compound & space group & case & theory & remark & result \\
\hline
SnP$_{2}$S$_{6}$ & R3, no. 146 & 2D sheet, 1 layer & PET-OMat-S+D3(BJ) (machine-learned potential) & - & E$_{f}$ -0.35 eV/atom \\
Pt$_{2}$Mo & Immm, no. 71 & (010) surface plane, 7.9 Å film & PBEsol & - & calculated band gap E$_{g}$ 0.00 eV \\
ScCsBr$_{2}$Cl & P4/mmm, no. 123 & - & PET-MAD-S 1.6 (machine-learned potential) & - & bulk modulus 32 GPa \\
quartz-type germanium dioxide & - & (0001) surface plane, 9.6 Å film & PBE & - & E$_{vac}$ − E$_{VBM}$ 8.25 eV \\
Mo$_{2}$WTa$_{2}$ & C2/m, no. 12 & (100) surface plane, 13.0 Å film & PBEsol & - & γ$_{surf}$ 3.24 J/m2 \\
Ni$_{5}$Pt$_{3}$Si$_{8}$ & Pm, no. 6 & neutral $\mathrm{Si_{i}}$, 32-atom cell, from the pure elements & MACE-MPA-0 (machine-learned potential) & - & formation energy 2.12 eV \\
InLu$_{2}$SbO$_{6}$ & R3, no. 146 & - & MACE-MPA-0+D3(BJ) (machine-learned potential) & - & average volume per atom 13.6 Å³/atom \\
bismuth arsenide (BiAs) & C2/m, no. 12 & (100) surface plane, 3.6 Å film & PBEsol & doubtful & mean density of states in a window of roughly ±0.2 eV centred on E$_{F}$ 0.088 states/eV per atom \\